crystal, space group, functional, result
In₄PbBi₃ intermetallic, "I4/mcm, no. 140", r2SCAN+rVV10, Bi 6s electron count per atom (filled states) 1.8; Bi 6s-band center vs. E_F (occupied states) -10.62 eV; Bi 6p electron count per atom (filled states) 3.2; Bi 6p-band center vs. E_F (occupied states) -2.53 eV
calcium platinum gold boride CaPt₃AuB, "P6/mmm, no. 191", r2SCAN, Pt 5d electron count per atom (filled states) 9.0; Pt 5d-band center vs. E_F (occupied states) -3.71 eV; Au 5d electron count per atom (filled states) 9.7; Au 5d-band center vs. E_F (occupied states) -4.39 eV; B 2p electron count per atom (filled states) 2.6; B 2p-band center vs. E_F (occupied states) -5.49 eV
HfMnRuPt, F-43m, r2SCAN, Pt 5d electron count per atom (filled states) 8.9; Pt 5d-band center vs. E_F (occupied states) -4.58 eV
lithium protactinium uranium oxide Li₂PaUO₆, "R-3, no. 148", r2SCAN, U 5f electron count per atom (filled states) 2.6; DOS-weighted average of E − E_VBM over occupied U 5f states -2.06 eV; O 2p electron count per atom (filled states) 4.7; DOS-weighted average of E − E_VBM over occupied O 2p states -3.66 eV
Sr₂YbSbO₆, "P2₁/c, no. 14", r2SCAN, Sb 5p electron count per atom (filled states) 1.1; DOS-weighted average of E − E_VBM over occupied Sb 5p states -4.71 eV; O 2p electron count per atom (filled states) 5.1; DOS-weighted average of E − E_VBM over occupied O 2p states -2.33 eV
lanthanum cobalt antimonide La₄CoSb₂, "I4/mmm, no. 139", r2SCAN+rVV10, La 5d electron count per atom (filled states) 2.2; La 5d-band center vs. E_F (occupied states) -2.19 eV; La 4f electron count per atom (filled states) 0.2; La 4f-band center vs. E_F (occupied states) -1.67 eV; Co 3d electron count per atom (filled states) 7.9; Co 3d-band center vs. E_F (occupied states) -2.32 eV
Ba2Pd4InAs3, P-4m2, r2SCAN, Ba 5p electron count per atom (filled states) 6.0; Ba 5p-band center vs. E_F (occupied states) -13.32 eV; Pd 4d electron count per atom (filled states) 9.3; Pd 4d-band center vs. E_F (occupied states) -3.08 eV; In 5s electron count per atom (filled states) 1.4; In 5s-band center vs. E_F (occupied states) -5.49 eV
V4OF11, P1, r2SCAN+U, V 3d electron count per atom (filled states) 2.9; DOS-weighted average of E − E_VBM over occupied V 3d states -2.98 eV; O 2p electron count per atom (filled states) 4.6; DOS-weighted average of E − E_VBM over occupied O 2p states -4.03 eV; F 2p electron count per atom (filled states) 5.6; DOS-weighted average of E − E_VBM over occupied F 2p states -5.17 eV
calcium copper fluoride CaCuF₅, "P2₁/c, no. 14", r2SCAN, Cu 3d electron count per atom (filled states) 8.6; DOS-weighted average of E − E_VBM over occupied Cu 3d states -3.34 eV; F 2p electron count per atom (filled states) 5.7; DOS-weighted average of E − E_VBM over occupied F 2p states -1.93 eV
K2Hf(PO4)2, P-3, r2SCAN, O 2p electron count per atom (filled states) 5.1; DOS-weighted average of E − E_VBM over occupied O 2p states -2.36 eV
LaRh₆Ge₃Sb, "P-6m2, no. 187", r2SCAN, Ge 4s electron count per atom (filled states) 1.4; Ge 4s-band center vs. E_F (occupied states) -9.28 eV; Ge 4p electron count per atom (filled states) 2.6; Ge 4p-band center vs. E_F (occupied states) -3.89 eV; Sb 5s electron count per atom (filled states) 1.5; Sb 5s-band center vs. E_F (occupied states) -10.98 eV
V₂Ir₃Ga intermetallic, "P4/mmm, no. 123", r2SCAN, Ga 4p electron count per atom (filled states) 2.3; Ga 4p-band center vs. E_F (occupied states) -5.22 eV
C₁₄H₁₀F₆N₂, "P-1, no. 2", r2SCAN+rVV10, F 2p electron count per atom (filled states) 5.0; DOS-weighted average of E − E_VBM over occupied F 2p states -6.87 eV
barium copper silver antimonide Ba₂CuAgSb₂, "P-6m2, no. 187", r2SCAN+rVV10, Sb 5s electron count per atom (filled states) 1.7; DOS-weighted average of E − E_VBM over occupied Sb 5s states -9.56 eV; Sb 5p electron count per atom (filled states) 4.6; DOS-weighted average of E − E_VBM over occupied Sb 5p states -2.49 eV
Y₂Pt₄AgGa₃ intermetallic, "P-4m2, no. 115", r2SCAN, Ga 4s electron count per atom (filled states) 1.2; Ga 4s-band center vs. E_F (occupied states) -7.10 eV; Ga 4p electron count per atom (filled states) 2.3; Ga 4p-band center vs. E_F (occupied states) -3.65 eV
Hf₃CBi₂, "Immm, no. 71", r2SCAN+rVV10, Hf 5d electron count per atom (filled states) 3.0; Hf 5d-band center vs. E_F (occupied states) -2.86 eV; C 2p electron count per atom (filled states) 3.3; C 2p-band center vs. E_F (occupied states) -4.24 eV; Bi 6s electron count per atom (filled states) 1.8; Bi 6s-band center vs. E_F (occupied states) -11.09 eV